DFT results

Within DFT-LDA, BSeF [R3m, #160] (remark: without LO-TO splitting) is found to have a highest zone-center phonon frequency of 1227 cm-1.